Calculations on Mg in place of one N atom in the top plane of the N-terminated ε-TaN(10-11) surface (Mg relaxes off the site) with rev-vdW-DF2 yield a height of Mg relative to the top atomic plane of the clean surface of 1.10 Å, a displacement Δr of Mg from its nominal lattice site of 1.82 Å, a nearest-neighbor Mg–N distance of 2.28 Å, a nearest-neighbor Mg–Ta distance of 2.89 Å, a q_Bader(Mg) of 0.90 e and a maximal displacement magnitude among host atoms of 0.13 Å. Calculations on Mg in place of one Si atom 0.6 Å below the Si-terminated hexagonal MoSi2(10-11) surface with rev-vdW-DF2 yield a height of Mg relative to the top atomic plane of the clean surface of -0.04 Å, a displacement Δr of Mg from its nominal lattice site of 0.53 Å, a nearest-neighbor Mg–Si distance of 2.71 Å, a nearest-neighbor Mg–Mo distance of 2.84 Å, a q_Bader(Mg) of 1.37 e and a maximal displacement magnitude among host atoms of 0.11 Å.